Calculated properties

With GGA-PBE, we obtain for MnNbO4 [I-4m2] (remark: without LO-TO splitting) a highest optical phonon frequency at Γ of 576 cm-1. With GGA-PBEsol, we obtain for an ordered FeSe0.5Te0.5(100) slab [Pmmn] (film thickness 5.8 Å) a density of states N(E) averaged over approximately EF ± 0.2 eV of 1.000 states/eV per atom, a DOS spin polarization near EF of -43.97 % and a max. atomic spin moment ms of 1.593 μB. Calculations on ordered TaBr2.5Cl1.5 [Cm] with PBE+D3(BJ) yield a K0 of 16 GPa. With PET-OMAD-S (machine-learned potential), we obtain for GaAl2Sb3 [P3m1] a cell volume per atom of 29 Å^3/atom.